Crystal; Space group; Case; Functional; Remark; Result
Hf3Ta2WN6; P3m1; +3% uniaxial strain along [11-20], other dimensions held; DFT-LDA; -; DOS within ~0.4 eV of EF 0.345 states/eV per atom
monoclinic S1 Te7 W4; Pm; (001) in-plane biaxial strain of +1.5%, no out-of-plane cell relaxation; rVV10; -; "DOS within ~0.4 eV of EF 0.315 states/eV per atom; elastic strain energy 6.345 meV per atom; avg. in-plane stress (+ = tension) 2.449 GPa"
tetragonal Bi1 La4 S7; P-4m2; pressurized to 1 GPa; OFR2; -; DOS within ~0.4 eV of EF 0.218 states/eV per atom
tetragonal Cl2 Ni1 O2 Sr2; I4/mmm; ferromagnetic (001) planes stacked antiferromagnetically; DFT (r2SCAN); -; "DOS within ~0.4 eV of EF 0.242 states/eV per atom; maximum site-projected spin moment 1.072 μ_B"
tetragonal Fe1 Mn1 Ni6; P4/mmm; pressurized to 8 GPa; DFT (r2SCAN); -; "DOS within ~0.4 eV of EF 0.530 states/eV per atom; spin polarization P close to the Fermi level -40.48 %; maximum site-projected spin moment 3.515 μ_B"
hexagonal Pb1 Y1 Zn1; P63/mmc; -0.75% equibiaxial strain in (11-20); DFT (r2SCAN); -; "DOS within ~0.4 eV of EF 0.167 states/eV per atom; elastic strain energy 1.085 meV per atom; avg. in-plane stress (+ = tension) -0.953 GPa"
monoclinic Co1 Fe6 Ni6 Pd1 Pt2; Cm; -; HISS; -; "DOS within ~0.4 eV of EF 0.259 states/eV per atom; spin polarization P close to the Fermi level -24.35 %; maximum site-projected spin moment 3.400 μ_B"
NbW3S3Se5; P3m1; +2% biaxial strain in the (0001) plane, other dimensions held; HSE06+D3(BJ); -; DOS within ~0.4 eV of EF 0.203 states/eV per atom
trigonal Hg2 Mg4 S1 Te5; P3m1; pressurized to 2 GPa; rSCAN; -; DOS within ~0.4 eV of EF 0.250 states/eV per atom
monoclinic B1 Mn1 Pb1; P21/m; up-up-down-down spin configuration; hybrid DFT (HSE06); -; "DOS within ~0.4 eV of EF 0.409 states/eV per atom; maximum site-projected spin moment 3.365 μ_B"
orthorhombic Al7 Co1 Cu4; Cmm2; pressurized to 4 GPa; rSCAN; -; DOS within ~0.4 eV of EF 0.363 states/eV per atom
tetragonal Hf1 Ni1 O6 Sr2; P4/mmm; ordered P4/mmm structure with 67% unlike-atom pairs; DFT (PBEsol); -; "DOS within ~0.4 eV of EF 0.686 states/eV per atom; E − E(Fm-3m ordering) 33.83 meV per atom"
monoclinic Co3 Cu1 S4 Se4; C2/m; +4.5% [010]/[100] shear strain; DFT (r2SCAN); -; "DOS within ~0.4 eV of EF 0.473 states/eV per atom; elastic strain energy 2.968 meV per atom; τ_shear 1.228 GPa"
rhombohedral C2 Ge2 Si3; R3m; -; DFT-LDA; -; DOS within ~0.4 eV of EF 0.144 states/eV per atom
monoclinic Cr1 Mn3 Nb2 Ni6; C2/m; -; DFT (PBEsol); doubtful; "DOS within ~0.4 eV of EF 0.673 states/eV per atom; spin polarization P close to the Fermi level -46.16 %; maximum site-projected spin moment 2.436 μ_B"
orthorhombic C3 Si2 V1; Cmc21; ordered Cmc21 structure with 33% unlike-atom pairs; DFT (PBEsol); -; "DOS within ~0.4 eV of EF 0.277 states/eV per atom; configurational energy relative to the ordered Cmc21 structure containing 44% unlike pairs -56.36 meV per atom"
monoclinic C3 Mo1 Ta1 Ti1; C2; -; DFT (r2SCAN); -; DOS within ~0.4 eV of EF 0.378 states/eV per atom
orthorhombic Ni1 V11; Immm; -; hybrid DFT (HSE06); doubtful: the average over energy may be far from the value at the Fermi level itself, and can even change the other way; DOS within ~0.4 eV of EF 0.851 states/eV per atom
orthorhombic Fe2 O3 Tl1; Cmcm; -; DFT (r2SCAN); -; "DOS within ~0.4 eV of EF 0.230 states/eV per atom; spin polarization P close to the Fermi level -80.83 %; maximum site-projected spin moment 2.377 μ_B"
YGe3; I4/mmm; -; HISS; -; DOS within ~0.4 eV of EF 0.346 states/eV per atom
orthorhombic Ba6 In3 Mg1 Zn2; Immm; -; r²SCAN+SOC; -; DOS within ~0.4 eV of EF 0.743 states/eV per atom
orthorhombic Ag1 Cu2 O4; Imma; -1.5% equibiaxial strain in (010); AM05; -; DOS within ~0.4 eV of EF 0.458 states/eV per atom
monoclinic Cr1 Fe3 Li4 O8; P2/m; (001) in-plane biaxial strain of -2.4%, no out-of-plane cell relaxation; DFT (PBEsol); -; "DOS within ~0.4 eV of EF 0.523 states/eV per atom; spin polarization P close to the Fermi level -47.39 %; maximum site-projected spin moment 2.528 μ_B"
pyrochlore Y2V2O7; -; +2.25% equibiaxial strain in (111); vdW-DF2; -; "DOS within ~0.4 eV of EF 0.425 states/eV per atom; spin polarization P close to the Fermi level 93.53 %; maximum site-projected spin moment 0.997 μ_B"
monoclinic Ge3 Si1 V4 Zr4; Pm; -; r²SCAN+SOC; -; DOS within ~0.4 eV of EF 0.635 states/eV per atom
orthorhombic Fe1 Mn1 Sn1; Pnma; -1.2% equibiaxial strain in (001); DFT (r2SCAN); -; "DOS within ~0.4 eV of EF 0.551 states/eV per atom; spin polarization P close to the Fermi level -28.57 %; maximum site-projected spin moment 3.300 μ_B"
orthorhombic Cu2 Ge1 Te3; Fdd2; -; DFT (PBEsol); -; "DOS within ~0.4 eV of EF 0.267 states/eV per atom; energy relative to the Cc phase 1.12 meV per atom"
orthorhombic Hf1 S12 Se4 Ta1 W6; Imm2; -; GFN1-xTB (tight binding); -; DOS within ~0.4 eV of EF 0.297 states/eV per atom
monoclinic Co1 Se8 Ti4; C2/m; -; DFT (r2SCAN); -; "DOS within ~0.4 eV of EF 0.443 states/eV per atom; spin polarization P close to the Fermi level -21.36 %; maximum site-projected spin moment 1.912 μ_B"
rhombohedral Ge3 Si10 Sn1; R3m; +1% equibiaxial strain in (0001); DFT (PBEsol); -; "DOS within ~0.4 eV of EF 0.094 states/eV per atom; elastic strain energy 2.254 meV per atom; avg. in-plane stress (+ = tension) 1.755 GPa"
orthorhombic Ge1 Pd1 Ti1; Pnma; -; DFT (PBEsol); -; DOS within ~0.4 eV of EF 0.468 states/eV per atom
WTiSSe3; C2/m; -; DFT-LDA; -; DOS within ~0.4 eV of EF 0.606 states/eV per atom